## cubic La<sub>3</sub>In<sub>5</sub>O<sub>12</sub> (Ia-3d, no. 230)
DFT (r2SCAN) results
mean on-site interatomic force constant (IFC) for La: 167 N/m
mean on-site interatomic force constant (IFC) for In: 287 N/m
mean on-site interatomic force constant (IFC) for O: 166 N/m

## CuPt-ordered Ga<sub>0.5</sub>Al<sub>0.5</sub>As (R3m, no. 160)
DFT (r2SCAN) results
mean on-site interatomic force constant (IFC) for Ga: 150 N/m
mean on-site interatomic force constant (IFC) for Al: 163 N/m
mean on-site interatomic force constant (IFC) for As: 179 N/m

## triclinic SrSi<sub>7</sub>P<sub>10</sub> (P1, no. 1)
DFT (r2SCAN) results
mean on-site interatomic force constant (IFC) for Sr: 21 N/m
mean on-site interatomic force constant (IFC) for Si: 242 N/m
mean on-site interatomic force constant (IFC) for P: 190 N/m

## hexagonal YbHg<sub>3</sub> (P6<sub>3</sub>/mmc, no. 194)
DFT (r2SCAN) results
mean on-site interatomic force constant (IFC) for Yb: 53 N/m
mean on-site interatomic force constant (IFC) for Hg: 41 N/m

## trigonal SrAs<sub>2</sub>O<sub>6</sub> (P-31m, no. 162)
DFT (r2SCAN) results
mean on-site interatomic force constant (IFC) for Sr: 110 N/m
mean on-site interatomic force constant (IFC) for As: 597 N/m
mean on-site interatomic force constant (IFC) for O: 276 N/m

## orthorhombic CuCrGeS<sub>4</sub> (Imma, no. 74)
DFT (r2SCAN) results
mean on-site interatomic force constant (IFC) for Cu: 76 N/m
mean on-site interatomic force constant (IFC) for Cr: 205 N/m
mean on-site interatomic force constant (IFC) for Ge: 144 N/m
mean on-site interatomic force constant (IFC) for S: 157 N/m

## brannerite-type MgV<sub>2</sub>O<sub>6</sub>
r2SCAN+rVV10 results
mean on-site interatomic force constant (IFC) for Mg: 149 N/m
mean on-site interatomic force constant (IFC) for V: 754 N/m
mean on-site interatomic force constant (IFC) for O: 270 N/m

## monoclinic Cu<sub>2</sub>MgSiSeS<sub>3</sub> (Cm, no. 8)
DFT (r2SCAN) results
mean on-site interatomic force constant (IFC) for Cu: 63 N/m
mean on-site interatomic force constant (IFC) for Mg: 97 N/m
mean on-site interatomic force constant (IFC) for Si: 270 N/m
mean on-site interatomic force constant (IFC) for Se: 154 N/m
mean on-site interatomic force constant (IFC) for S: 167 N/m

## monoclinic RbUO<sub>3</sub>Cl (P2<sub>1</sub>/m, no. 11)
DFT (r2SCAN) results
mean on-site interatomic force constant (IFC) for Rb: 31 N/m
mean on-site interatomic force constant (IFC) for U: 687 N/m
mean on-site interatomic force constant (IFC) for O: 207 N/m
mean on-site interatomic force constant (IFC) for Cl: 46 N/m

## BiAl2Te4 (P4/nnc)
r2SCAN+rVV10 results
mean on-site interatomic force constant (IFC) for Bi: 74 N/m
mean on-site interatomic force constant (IFC) for Al: 131 N/m
mean on-site interatomic force constant (IFC) for Te: 101 N/m

## orthorhombic CuAlHfS<sub>4</sub> (Imma, no. 74)
DFT (r2SCAN) results
mean on-site interatomic force constant (IFC) for Cu: 64 N/m
mean on-site interatomic force constant (IFC) for Al: 114 N/m
mean on-site interatomic force constant (IFC) for Hf: 177 N/m
mean on-site interatomic force constant (IFC) for S: 148 N/m

## cubic YCu<sub>7</sub>O<sub>12</sub> (Im-3, no. 204)
DFT (r2SCAN) results
mean on-site interatomic force constant (IFC) for Y: 120 N/m
mean on-site interatomic force constant (IFC) for Cu: 335 N/m
mean on-site interatomic force constant (IFC) for O: 212 N/m